Calculated properties

Compound & Symmetry & Case & Method & Surface formation energy [J/m^2] \\
\hline
(0001)-oriented rhombohedral LiGe$_3$SbTe$_5$ surface & R3m, No. 160 & - & r²SCAN+rVV10 & 0.40 \\
Sr2Rh3Zn & R-3m & (10-11) surface & r²SCAN & 1.02 \\
(010)-oriented monoclinic GdNbO$_4$ surface & - & - & r²SCAN & 0.79 \\
pavonite (AgBi$_3$S$_5$) & - & (10$\bar{1}$) facet & r²SCAN+rVV10 & 0.55 \\